At the ωB97M-V//ωB97X-D3(BJ) level, the gas-phase dissociative ionization e⁻ + SeCl(NHMe) → Se(NHMe) + Cl⁺ + 2 e⁻ (remark: not checked against measurements) shows an Eth (thermochemical, 0 K) of 15.55 eV. At the PBE0-D3(BJ) level, the gas-phase reaction BMe2(NHtBu) → BMe2(NH2) + Me2C=CH2 shows a magnitude of the imaginary frequency at the transition state of 2038 cm-1, a length of the C-H bond being cleaved at the first-order saddle point of 1.313 Å, a length of the N-C bond being cleaved at the first-order saddle point of 2.183 Å and an internuclear distance of the partially formed N-H bond in the activated complex of 1.457 Å. According to HSE06 on r²SCAN geometries, an O atom (bonded to 3 Ga at 1.86 to 1.92 Å) (the 2nd highest in coupling of 3 such) in amorphous Ga-Zn-O with Ga:Zn = 2:1 (quenched structure 1, no defects) (remark: such values missed their lab check; a learned potential made the glass) has a ¹⁷O quadrupolar coupling constant C_Q of 6.33 MHz. At the ωB97M-V//ωB97X-D3(BJ) level, the gas-phase dissociation SnF(dmamp) → SnF + dmamp (dmamp: 1-dimethylamino-2-methyl-2-propoxo) (remark: not checked against measurements) shows a 0 K bond dissociation energy of 4.33 eV. According to transition-state theory on r²SCAN+rVV10, the reaction O-H* + acetone → O-(acetone·H)* on amorphous SiO2 with 4.1 OH/nm² (at a gas pressure of 10 Pa, in a 1.45 nm² simulation cell) (remark: this method missed its lab check on sticking probabilities; one patch of a glass that a learned potential made; the slab has a lower form) has an Arrhenius activation energy of the reaction from the adsorbed state at 250 °C of 1.25 eV, a log10 of the forward prefactor in s⁻¹ at 250 °C, with the adsorbed state as the initial state of 11.7, a log10 of the rate constant from the adsorbed state in s⁻¹ at 250 °C of -0.3, a log10 of the reverse rate constant in s⁻¹ at 250 °C of 6.6 and a base-10 logarithm of the per-site forward rate in s⁻¹ at 250 °C, assuming no reverse reaction of -3.1. According to r²SCAN, an In atom (bonded to 5 O; to 6 O without the defect; 3.16 Å from the defect) at an O vacancy holding two H (charge +2; as one H on metal and a hydroxyl; the missing O was bonded to 1 In and 3 Ga; nearest metals Ga at 1.9 Å, Ga at 2.2 Å, Ga at 2.3 Å, In at 2.5 Å and Ga at 3.6 Å) in amorphous In-Ga-O with In:Ga = 1:5 (remark: not checked against measurements; a learned potential made the glass; without the cell's charged background, about 0.2 eV higher per unit of positive charge; with the core hole its sign may differ) has an initial-state In 1s core-level binding energy shift relative to the In average in the defect-free film of -0.03 eV and an initial-state ΔBE(In 1s) vs. the same atom without the defect of 0.41 eV. According to HSE06 on r²SCAN geometries, an O atom (neighbours Zn at 1.92 Å (which has 4 O), Zn at 1.92 Å (4 O), In at 2.13 Å (6 O); 2.59 Å from the defect) with the most spin in its sphere at interstitial H (charge 0; as H on metal; nearest metals Zn at 1.7 Å, Zn at 1.8 Å, Zn at 3.0 Å, In at 3.6 Å and In at 3.7 Å) in amorphous In-Ga-Zn-O (In:Ga:Zn = 3:1:2) (remark: a learned potential made the glass; the structure isn't a minimum in HSE06; this form is never the stable one in HSE06) has a ¹⁷O isotropic hyperfine coupling constant of -24.0 MHz, a ¹⁷O HFC tensor principal value of least magnitude of 16.0 MHz, an oxygen-17 principal hyperfine parameter A of intermediate magnitude of 17.0 MHz and a principal ¹⁷O hyperfine coupling constant of largest magnitude of -106 MHz. According to GGA-PBEsol, the (Nb_Mo–N_S) defect complex in 2H-molybdenum(IV) sulfide in #194 (2H polytype, at the measured lattice, charge 0, Cs symmetry, local vibrational mode: the 3rd highest of 4) has an ω_harm of 552 cm-1. According to RPBE ΔSCF on r²SCAN+rVV10 geometries, an N atom (in C11H24HfN3, which has no bond to the surface; bonded to 2 C and Hf; one of 2 alike) of reacted HfCp(NMe2)3 (turned into C11H24HfN3 (with H from the slab, with no bond to the surface)) on Ru(0001), with a full layer of H in fcc hollows (coverage 0.99 per nm²) (remark: not checked against measurements; other products may be lower; the hole is probably overscreened in this small cell; a charge-transfer final state, so the main line may lie higher) has a N 1s core-level shift relative to N bonded to 2 C and Hf in gas-phase HfCp(NMe2)3, with the work function of the adsorbate-free surface added of 1.11 eV. According to PBEsol on r²SCAN geometries, interstitially incorporated Mg in amorphous Al3O3N (EF = E_CBM − Eg/2) (remark: not checked against measurements; a learned potential made the glass) has a minimum-energy charge state q of 2 e. According to binary-encounter-Bethe (BEB) theory on Hartree-Fock orbitals with an ωB97M-V threshold, gaseous SeCl(NEtMe) (name: chloro(ethylmethylamido)selenium) (remark: not checked against measurements) has a total electron-impact ionization cross section at 70 eV of 17.1 Å², a total electron-impact ionization cross section at 100 eV of 16.5 Å², a total electron-impact ionization cross section at 200 eV of 12.9 Å², a total electron-impact ionization cross section at 500 eV of 7.44 Å² and a total electron-impact ionization cross section at 1000 eV of 4.48 Å². At the r²SCAN with semicore states level, an O atom (bonded to 1 In, 1 Ga and 1 Zn at 1.84 to 2.12 Å) in amorphous InGaZnO4 of low density (4.75 g/cm³) (defect-free, quenched sample 8) (remark: such values missed their lab check; a learned potential made the glass) shows a ¹⁷O quadrupolar coupling constant C_Q of -4.16 MHz. According to rev-vdW-DF2//r²SCAN+rVV10, the etch step (*Si)2(*SiH)SiH + Br2(g) → (*Si)2(*SiH)SiBr + HBr(g) (Br2 replacing H) on mono-H-terminated Si(100)-(2×1) (one H bonded to each dimer atom) (lateral cell area of 1.18 nm²) (remark: not checked against measurements; other bonds change too) has a reaction energy ΔE = E(separated products) − E(separated reactants) of -1.81 eV, a ΔE_rxn (separated reactants → adsorbed products, before desorption) of -2.01 eV and a product desorption energy of 0.20 eV. At the r²SCAN + Landauer transport level, the P-doped Σ19 (116)[1-10] symmetric tilt grain boundary of bcc Mo (substitutional (Mo replaced), solute loading 1.63 atoms per nm²) (remark: this method missed its lab check on pure metals' clean boundaries; may not be converged) shows a solute-induced increase in specific grain boundary resistance of 0.053 fΩ m², an ASR (area-specific resistance) of 0.903 fΩ m², a R̄ of 52.7 % and a ballistic Landauer conductance per unit area of 0.5834 ×10¹⁵ S/m². According to RPBE//rev-vdW-DF2, dissociation of adsorbed HCHO into HCO* and H* on Al-terminated θ-CuAl2(001) has an energy barrier for the surface reaction from the adsorbed initial state of 1.45 eV and an apparent activation energy relative to the gas-phase reactant of -0.44 eV. At the CCSD(T)//PBE0-D3(BJ) level, the gas-phase reaction MoCpEt(CO)3 → MoCp(CO)3 + Et shows a bond dissociation energy at 298 K (as an enthalpy) of 187.1 kJ mol⁻¹. At the PBE0-D3(BJ) level, gaseous V(NtBu)(OtBu)3 shows a distance from the central V to the ligand N atom of 1.623 Å, a distance from the central V to the ligand O atom of 1.761 Å, a q_IAO of the central V of 1.38 e and a q(V) of the central atom from Bader analysis of 2.20 e. At the LAK + Boltzmann transport with a constant mean free path level, Ru2CsAs2 in #139 (at the r2SCAN equilibrium geometry) (remark: not checked against measurements) shows a Δρ⊥/ρ0 (orbital, averaged over three axes, Bλ = 100 T·nm) of 1.4 %, a Δρ⊥/ρ0 (orbital, averaged over three axes, Bλ = 1000 T·nm) of 29 %, a longitudinal orbital MR ratio [ρ(B) − ρ(0)]/ρ(0) at Bℓ = 100 T nm, three-axis mean of 0.16 % and a longitudinal orbital MR ratio [ρ(B) − ρ(0)]/ρ(0) at Bℓ = 1000 T nm, three-axis mean of 2.1 %. At the LC-ωPBE-D3(BJ)/SMD//B3LYP-D4 level, the aqueous cleavage of the Ge-H bond of GeH(SiH3)2-H (a cluster model of SiGe) by F⁻ (3 further explicit waters, etchant at 1 mol/L, direct path with no adduct) (remark: this method missed its lab check; ωB97M-V's barriers for Ge and SiGe are far above those from measured etch rates) shows an overall free-energy barrier ΔG‡ (25 °C, largest climb from the reactants or any earlier minimum) of 193.7 kJ mol⁻¹ and a log10(k_Eyring/s⁻¹) per bond at 25 °C with 1 mol/L etchant of -21.1. At the ωB97M-V/SMD//B3LYP-D4 level, the oxidation of the Si–H bond in the SiGe cluster model SiH(GeH3)F–H by H2O2 in aqueous solution (multistep oxidation in 1 M etchant with 3 extra explicit solvent waters) (remark: this method missed its lab check) shows an overall free-energy barrier ΔG‡ (25 °C, largest climb from the reactants or any earlier minimum) of 104.2 kJ mol⁻¹, a log10(k_Eyring/s⁻¹) per bond at 25 °C with 1 mol/L etchant of -5.5 and a per-bond log_10(k_TST/L mol⁻¹ s⁻¹) at 25 °C in the dilute limit of -5.5. According to HSE06-D3//r²SCAN+rVV10, GaMe3 adsorbed on fluorinated bixbyite In2O3(111), with 10.1 F per nm² (coverage 0.56 per nm², reacted: split into GaC2H6 (on F) and CH3 (on In), 1 Ga-C bond opened) (remark: not checked against measurements; one of several forms of this termination; other products may be lower) has a ΔE_ads, reactive, from the gas phase (exothermic < 0) of -2.57 eV. At the r²SCAN+rVV10 level, trisilylamine adsorbed on bare C54-TiSi2(001) (molecularly adsorbed at 0.64 per nm²) (remark: not checked against measurements; the thin slab distorts; the surface is metastable, as it has a lower form; at best metastable, as a reacted form is lower in r2SCAN+rVV10; a bond of the surface opens) shows a binding energy to the surface (negative if bound) of -1.73 eV. According to PBEsol ΔSCF on HSE06 geometries, an O atom (bonded to 1 Si at 1.61 Å and 2 In at 2.17 to 2.22 Å; 0.5 Å into the amorphous InGaZnO4 from the interface) in a stack of amorphous SiO2 on amorphous InGaZnO4 (model 2) (remark: atoms' shifts narrowly missed their lab check; one small model of the interface) has an O 1s CLS vs. mean BE inside a-InGaZnO4 of 0.76 eV, an O 1s binding-energy shift in the initial-state approximation, referenced to the mean line inside the amorphous InGaZnO4 layer of -0.02 eV and a final-state contribution to the O 1s core-level shift relative to the mean line inside the amorphous InGaZnO4 of 0.78 eV. According to dielectric-dependent range-separated hybrid r²SCAN, an adatom of Si on free-standing monolayer h-BN (remark: the conduction band edge is a weakly bound state; a charge is only barely stable; such values missed their lab check) has a (2+/1+) double donor level below the conduction band of 7.68 eV. At the r²SCAN+rVV10 level, Nb,N-codoped polar orthorhombic ZrO2 (Pca2₁) with Nb on 3.12% of cation sites and N on 1.56% of anion sites (cell and ions relaxed to zero stress, single Zr31NbO63N SQS cell) shows a ρ of 6.045 g/cm³ and an effective frequency of the polar phonons of 306 cm-1. At the DD-RSH-CAM level, a Ge_In center in ordered In0.125Al0.875N in #8 (alloy with ordered site occupancies) (remark: this method missed its lab check) shows a maximum stable charge state, q_max of 1 e and a q_min (lowest stable charge state) of 0.00 e. According to LAK ΔSCF on r²SCAN geometries, an In atom (neighbours O at 2.01, 2.04, 2.22 and 2.51 Å; H at 1.89 Å; nearest metal In at 3.22 Å; 1.89 Å from the defect) at an O vacancy holding one H (charge +1; as H on metal; the missing O was bonded to 2 In and 2 Zn; nearest metals Zn at 2.0 Å, In at 2.2 Å, Zn at 2.2 Å, In at 2.3 Å and Ga at 3.7 Å) in amorphous In-Ga-Zn-O (In:Ga:Zn = 5:1:6) (remark: not checked against measurements; a learned potential made the glass; without the cell's charged background, about 0.2 eV higher per unit of positive charge) has an In 3d XPS binding energy shift vs. the mean over In atoms in the defect-free film of 0.19 eV. At the HSE level, a vacancy on C's site in 4H-carborundum in #186 (4H polytype, quasicubic carbon site, +2 charge state) (remark: from a small supercell, whose images affect the defect strongly; a lower structure may have been missed; this charge state may not be the stable one) shows a silicon–vacancy separation for the 3 closest silicon atoms of 1.99 Å and a distance of the 4th nearest silicon atom from the vacant lattice site of 2.08 Å. According to r²SCAN, an O atom (bonded to 2 Ga and 1 Zn; 2.68 Å from the defect) at interstitial H (charge +1; as a hydroxyl; nearest metals Zn at 2.4 Å, Zn at 2.4 Å, Zn at 2.5 Å, Ga at 2.6 Å and Ga at 2.7 Å) in amorphous Ga-Zn-O with Ga:Zn = 1:1 (remark: such values missed their lab check; a learned potential made the glass; includes a lasting rearrangement of the glass) has a ¹⁷O quadrupolar coupling constant C_Q of 4.63 MHz and an asymmetry parameter of the nuclear quadrupole interaction of 0.64. At the HSE06 (partly with r²SCAN force constants) + T-matrix and Boltzmann transport level, a Fe_Al center in alpha-aluminium oxide in #167 (isotropic average, +2 charge state, 3 unpaired spins, electron-phonon scattering not included) (remark: the same calculation in r2SCAN missed its lab check on dopants that give free carriers; the defect's scattering is probably a little low; leaves out scattering by the defect's spin or reorientation) shows a defect density required to reduce the lattice thermal conductivity by 10% at 300 K of 6.2e+19 per cm³. According to r²SCAN on HSE06 geometries, C on Si's site next to O on N's site in β-Si3N4 in P63/m (charge 0, spin 1/2, on the N site with 3 Si at a mean 1.73 Å, about Cs symmetry, nucleus: N with 1 C at 1.46 Å and 2 Si at 1.76 to 1.78 Å, 1.46 Å from the atom with the most spin, mean of 2 alike) (remark: in a test radical the isotropic part was over 25% off the all-electron value) has a ¹⁴N isotropic hyperfine coupling constant of 8.87 MHz and a dipolar hyperfine coupling T of ¹⁴N (A∥ = A_iso + 2T) of 2.56 MHz. At the r²SCAN on HSE06 geometries level, Co on Ga's site in wurtzite GaN in P63mc (charge -1, spin 3/2, about C3v symmetry, nucleus: N with 4 Ga at 1.93 to 1.96 Å, 4.92 Å from the atom with the most spin, mean of 6 alike) (remark: in a test radical the isotropic part was over 25% off the all-electron value) shows a ¹⁴N isotropic hyperfine coupling constant of 0.75 MHz and a dipolar hyperfine coupling T of ¹⁴N (A∥ = A_iso + 2T) of 0.12 MHz.